Calculations on a neutral lead monovacancy in PbGe [F-43m] (32-atom cell, Ge-rich growth conditions) with DFT (PBEsol) yield an E_form of 2.08 eV. Calculations on a neutral silver antisite on the indium site in L12 InAg3 [Pm-3m] (32-atom cell, In-rich growth conditions) with LAK (remark: doubtful: it includes the strain energy of another functional's geometry) yield an E_form of -0.81 eV. With DFT (LDA), we obtain for a neutral K vacancy in K2As2SnS6 [P-3] (33-atom cell, from the pure elements) (remark: doubtful: it includes the strain energy of another functional's geometry) an E_form of 3.51 eV. With DFT (PBEsol), we obtain for a neutral boron monovacancy (site 2 of 2) in Mo2TaB6 [P6/mmm] (36-atom simulation cell, with respect to the elemental phases) (remark: doubtful) an E_form of -0.31 eV.